DFT-HSE06 predicts that orthorhombic ScWO4 in Cmmm (remark: doubtful: the cells may be in different spin or electronic states, so their differences needn't come from the stated change) has a density of states within about 0.2 eV of the Fermi energy of 0.082 states/eV per atom.